Calculated properties

Q: What does r²SCAN+rVV10 give for orthorhombic Bi$_2$Al$_4$O$_9$ (001) deposited on tetragonal Sr$_3$Ti$_2$O$_7$ (001)?
A: The interfacial work of separation is 0.793 J m-2, the minimum interfacial distance is 2.29 Å and the interface dipole potential is 1.08 eV.

Q: What does r²SCAN+rVV10 give for P63mc CdSe(0001)A on P63/mmc MoSe2(0001)?
A: The interfacial work of separation is 0.324 J m-2, the minimum interfacial distance is 3.32 Å and the interface dipole potential is 0.259 eV.

Q: What does r²SCAN+rVV10 give for TaN (10$\bar{1}$0) (P$\bar{6}$m2) deposited on monoclinic Bi$_2$O$_3$ (010)?
A: The minimum interfacial distance is 1.85 Å and the interface dipole potential is 2.93 eV.

Q: What does r²SCAN+rVV10 with HSE06 band edges give for cubic MgS (100)/cubic SrO (100), lattice match 2?
A: The valence band offset (MgS relative to SrO) is 0.357 eV and the conduction band offset (MgS relative to SrO) is -0.584 eV.

Q: What does r²SCAN+rVV10 give for rhombohedral RbYS$_2$ (10$\bar{1}$1) deposited on tetragonal SnO$_2$ (100)?
A: The interfacial work of separation is 0.638 J m-2, the minimum interfacial distance is 2.33 Å and the interface dipole potential is -2.22 eV.

Q: What does r²SCAN+rVV10 give for cubic ZrIr$_3$ (111) deposited on cubic HfIr$_3$ (111)?
A: The interfacial work of separation is 6.06 J m-2, the minimum interfacial distance is 2.78 Å and the contact potential difference Φ(ZrIr$_3$) − Φ(HfIr$_3$) is -0.115 eV.

Q: What does r²SCAN+rVV10 with HSE06 band edges give for rhombohedral Al$_4$C$_3$ (0001)/hexagonal ZnO (0001)A?
A: The valence band offset (Al$_4$C$_3$ relative to ZnO) is 1.96 eV and the conduction band offset (Al$_4$C$_3$ relative to ZnO) is 1.58 eV.

Task: estimate the r²SCAN+rVV10 with HSE06 band edges result for tetragonal AgAlS$_2$ (110)/cubic SrS (100).
Answer: valence band offset (AgAlS$_2$ relative to SrS) -0.193 eV and conduction band offset (AgAlS$_2$ relative to SrS) -0.418 eV